Simulation summary

KBa2IrO6 (P21/c); r2SCAN+rVV10; formation energy -1.95 eV per atom
Ca2Pd2Sb (Immm); GGA-PBEsol; bulk modulus 75 GPa
InGaTe3 (Cc), (201) surface; r2SCAN+rVV10; surface energy 0.43 J/m²
GeOsS (P212121); r2SCAN+rVV10; energy of the cheapest swap of two unlike atoms 4.83 eV